Simulation summary

When a vacancy of Ga next to a vacancy of O in InGaZnO4 (P2/m) (Ga and Zn ordered in rows, charge 0, spin 1/2, on the O site with 2 Ga and 2 Zn at a mean 1.99 Å, about C1 symmetry, nucleus: Zn with 4 O at 1.96 to 1.99 Å, 1.99 Å from the atom with the most spin) is calculated with HSE, the ⁶⁷Zn quadrupolar coupling constant C$_{Q}$ is 10.3 MHz, the quadrupole asymmetry parameter is 0.81, the net spin within the atom's Voronoi cell is 0.002 electrons, the s-orbital spin population in the atom's PAW sphere is -0.004 electrons, the l = 1 component of the spin population in the atom's PAW sphere is -0.006 electrons and the d-orbital spin population in the atom's PAW sphere is 0.011 electrons. When the $\mathrm{N_{O}}$–$\mathrm{Va_{O}}$ center in zinc oxide (charge +2, spin 1/2, about Cs symmetry, nucleus: Zn with 3 O at 1.95 to 1.97 Å and 1 N at 2.06 Å, 2.06 Å from the atom with the most spin, mean of 2 alike) is calculated with r2SCAN on HSE06 geometries, the ⁶⁷Zn quadrupolar coupling constant C$_{Q}$ is 15.9 MHz and the net spin within the atom's Voronoi cell is 0.050 electrons.